Simulation summary

Ge in place of one Mo atom 5.0 Å below the Si-terminated tetragonal MoSi2(112) surface by rev-vdW-DF2 => signed vertical distance of Ge above the clean slab's top atoms -4.81 Å, off-center displacement of Ge 0.25 Å, distance from the germanium atom to its nearest silicon neighbor 2.61 Å, distance from the germanium atom to its nearest molybdenum neighbor 3.02 Å, Bader effective charge of Ge -0.08 e, maximum host-atom displacement 0.42 Å